First-principles data

crystal; system; functional; remark; Hf 4f7/2 binding energy shift relative to the substrate peak [eV]
hydroxylated monoclinic HfO2(-111), with 2.3 terminal OH and 2.3 bridging OH per nm²; "surface Hf atom (bonded to 6 O, and to N of the adsorbate; 1.5 Å below the adsorbate-free surface's top heavy atom) beside intact adsorbed trimethyl(pyrrolidino)silane, coverage 0.76 per nm²"; PBEsol ΔSCF on r2SCAN+rVV10 geometries; "its lab check passed, but had no case like this; less sure for a transition metal in a compound"; 0.19